## CaIr2In5 (space group Immm)
r²SCAN results
width of the energy range where the principal components of Re ε differ in sign: 0.00 eV
average interband contribution to Im(ε) in the 800–2500 nm range: 36

## AlY$_{4}$Se$_{3}$ (space group Cmmm, orthorhombic)
r²SCAN+rVV10 results
width of the energy range where the principal components of Re ε differ in sign: 0.00 eV
average interband contribution to Im(ε) in the 800–2500 nm range: 18

## Cu$_{5}$Pd$_{12}$Sr$_{2}$ (space group R$\bar{3}$m, rhombohedral)
r²SCAN results
width of the energy range where the principal components of Re ε differ in sign: 0.00 eV
average interband contribution to Im(ε) in the 800–2500 nm range: 39

## PdNiSrSi$_{2}$ (space group I$\bar{4}$m2, tetragonal)
r²SCAN results
width of the energy range where the principal components of Re ε differ in sign: 0.00 eV
average interband contribution to Im(ε) in the 800–2500 nm range: 22

## InAgPtBa (space group R3m, rhombohedral)
r²SCAN results
width of the energy range where the principal components of Re ε differ in sign: 0.00 eV
average interband contribution to Im(ε) in the 800–2500 nm range: 25

## Ga$_{4}$AgBa$_{2}$Ge$_{3}$ (space group P$\bar{4}$m2, tetragonal)
r²SCAN results
width of the energy range where the principal components of Re ε differ in sign: 0.00 eV
average interband contribution to Im(ε) in the 800–2500 nm range: 35

## Os$_{2}$Gd (space group P6$_{3}$/mmc, hexagonal)
r²SCAN results
width of the energy range where the principal components of Re ε differ in sign: 0.00 eV
average interband contribution to Im(ε) in the 800–2500 nm range: 47

## InIrLa$_{2}$ (space group Cmcm, orthorhombic)
r²SCAN results
width of the energy range where the principal components of Re ε differ in sign: 0.00 eV
average interband contribution to Im(ε) in the 800–2500 nm range: 34

## Cu2MgTe3 (space group P21/m)
r²SCAN+rVV10 results
width of the energy range where the principal components of Re ε differ in sign: 2.14 eV
average interband contribution to Im(ε) in the 800–2500 nm range: 4.6

## Ga$_{4}$CuRh$_{3}$Sr$_{2}$ (space group P$\bar{4}$m2, tetragonal)
r²SCAN results
width of the energy range where the principal components of Re ε differ in sign: 0.00 eV
average interband contribution to Im(ε) in the 800–2500 nm range: 43

## ScCo2Al10 (space group Cmcm)
r²SCAN results
width of the energy range where the principal components of Re ε differ in sign: 0.00 eV
average interband contribution to Im(ε) in the 800–2500 nm range: 51

## Sr2Ni2Zn (space group C2/c)
r²SCAN results
width of the energy range where the principal components of Re ε differ in sign: 0.00 eV
average interband contribution to Im(ε) in the 800–2500 nm range: 32

## Pd$_{3}$Ni$_{5}$ (space group P4/mmm, tetragonal)
r²SCAN results
width of the energy range where the principal components of Re ε differ in sign: 0.00 eV
average interband contribution to Im(ε) in the 800–2500 nm range: 47

## NdNi2Si2 (space group I4/mmm)
r²SCAN results
width of the energy range where the principal components of Re ε differ in sign: 0.00 eV
average interband contribution to Im(ε) in the 800–2500 nm range: 25

## Ga$_{12}$ZrSc$_{3}$ (space group P4/mmm, tetragonal)
r²SCAN results
width of the energy range where the principal components of Re ε differ in sign: 0.00 eV
average interband contribution to Im(ε) in the 800–2500 nm range: 28

## Sn$_{5}$In (space group P$\bar{1}$, triclinic)
r²SCAN results
width of the energy range where the principal components of Re ε differ in sign: 0.00 eV
average interband contribution to Im(ε) in the 800–2500 nm range: 39